Computed values

- a-InGaZnO4 model prepared by cooling at 3 K/ps, In atom (neighbours O at 2.04, 2.11, 2.16 and 2.24 Å; H at 1.78 Å; nearest metal In at 3.09 Å; 1.78 Å from the defect) at interstitial H (charge -1; as H on metal; nearest metals In at 1.8 Å, Ga at 1.9 Å, Ga at 2.5 Å, Ga at 2.8 Å and In at 3.8 Å): LAK on r²SCAN geometries (remark: such values missed their lab check, which had only other elements; a learned potential made the glass; usually not the lowest form at this charge; includes a lasting rearrangement of the glass) quadrupole coupling C_Q of ¹¹⁵In 202 MHz, field-gradient asymmetry η 0.55